DFT results

- Ba4InBi in C2/c: DFT-r2SCAN states at the Fermi level per eV per atom of its element (Ba 5d) 0.33, states at the Fermi level per eV per atom of its element (In 5s) 0.025, states at the Fermi level per eV per atom of its element (In 5p) 0.53, states at the Fermi level per eV per atom of its element (Bi 6s) 0.013, states at the Fermi level per eV per atom of its element (Bi 6p) 0.082
- La8PdGa2 in C2/m: DFT-r2SCAN states at the Fermi level per eV per atom of its element (La 5d) 0.76, states at the Fermi level per eV per atom of its element (La 4f) 0.090, states at the Fermi level per eV per atom of its element (Pd 4d) 0.15, states at the Fermi level per eV per atom of its element (Ga 4s) 0.022, states at the Fermi level per eV per atom of its element (Ga 4p) 0.23
- Ba2LuIrO6 in Fm-3m: DFT-r2SCAN states at the Fermi level per eV per atom of its element (Ba 5d) 0.056, states at the Fermi level per eV per atom of its element (Lu 5d) 0.093, states at the Fermi level per eV per atom of its element (Lu 4f) 0.024, states at the Fermi level per eV per atom of its element (Ir 5d) 1.63, states at the Fermi level per eV per atom of its element (O 2p) 0.18
- AuGaAl in F-43m: DFT-r2SCAN states at the Fermi level per eV per atom of its element (Au 5d) 0.056, states at the Fermi level per eV per atom of its element (Ga 4s) 0.050, states at the Fermi level per eV per atom of its element (Ga 4p) 0.34, states at the Fermi level per eV per atom of its element (Al 3p) 0.27
- RhCu2Al7 in P4/mnc: DFT-r2SCAN states at the Fermi level per eV per atom of its element (Rh 4d) 0.16, states at the Fermi level per eV per atom of its element (Cu 3d) 0.068, states at the Fermi level per eV per atom of its element (Al 3p) 0.19
- Y3CuSi2 in Pnma: DFT-r2SCAN states at the Fermi level per eV per atom of its element (Y 4d) 0.85, states at the Fermi level per eV per atom of its element (Cu 3d) 0.099, states at the Fermi level per eV per atom of its element (Si 3p) 0.20
- MnFeCoGa in Pmmm: DFT-r2SCAN states at the Fermi level per eV per atom of its element (Mn 3d) 0.46, states at the Fermi level per eV per atom of its element (Fe 3d) 0.76, states at the Fermi level per eV per atom of its element (Co 3d) 0.37, states at the Fermi level per eV per atom of its element (Ga 4s) 0.014, states at the Fermi level per eV per atom of its element (Ga 4p) 0.21
- LaMg3Ir in P21/m: DFT-r2SCAN states at the Fermi level per eV per atom of its element (La 5d) 0.74, states at the Fermi level per eV per atom of its element (La 4f) 0.089, states at the Fermi level per eV per atom of its element (Ir 5d) 0.35